Calculated properties

Sc4FeIn (space group C2/c)
functional: r2SCAN meta-GGA
n(Sc 3d) per atom summed over filled states: 1.8
centroid of the occupied Sc 3d PDOS (E_F = 0): -1.31 eV
n(Fe 3d) per atom summed over filled states: 6.9
centroid of the occupied Fe 3d PDOS (E_F = 0): -2.23 eV
n(In 5s) per atom summed over filled states: 1.3
centroid of the occupied In 5s PDOS (E_F = 0): -5.80 eV